Within DFT (r2SCAN), an Ag_{K}⁰ center in CsKAgSb (P21/m) (32-atom cell, from the pure elements) is found to have a formation energy of 1.57 eV.